With PBEsol, we obtain for a freestanding sheet of Ge₄SSe₃ a unit-cell parameter a of 7.807 Å, a b of 8.103 Å and an out-of-plane distance between the outermost atoms of 2.639 Å. With r2SCAN, we obtain for a Ge-for-As substitution (Ge_As) in CrAs₂ (chromium arsenide) in Pnn2 (1/24 substitution) a unit-cell parameter a of 5.451 Å, a b of 6.378 Å, a c-axis lattice parameter of 3.066 Å, an average distance from the impurity site to the 4 nearest atoms of 2.539 Å and a relative change in mean atomic volume of 0.097 %.